Computed values

crystal	symmetry	theory	volume [Å³/atom]
Cu3GaCr8Se16	R3m	DFT (r2SCAN)	20.3
Y2Co4InGe3	P-4m2	DFT (r2SCAN)	16.6
C10H18O6Zn	P21/c	r2SCAN+rVV10	8.5
AgInBr5	C2/c	r2SCAN+rVV10	30.1
Mg2Cu6Sb5	I4/mmm	DFT (r2SCAN)	21.4
Cs2MgNiCl6	P-3m1	r2SCAN+U+rVV10	26.6
BaScTe3	C2/m	r2SCAN+rVV10	36.3
Sc4ZrNi2Bi	I4/mcm	DFT (r2SCAN)	20.5